Calculated properties

According to r2SCAN+rVV10, Rh single atom on pristine 1H-phase MoS₂ monolayer, free-standing (saddle-point geometry for through-sheet diffusion) has an E_def(sheet) of 7.18 eV.

At the LDA level, a bilayer of PtSSe (S-Pt-Se from the bottom) on H-MoTe2 sliding from AbA BcA to AbA CaB stacking (stacking sequence read from the bottom up, capital letters denote anions, lattice-matched by strain) (remark: not checked against measurements; the LDA lacks long-range dispersion) shows an interlayer binding energy (in AbA BcA stacking) of 17.91 meV/Å².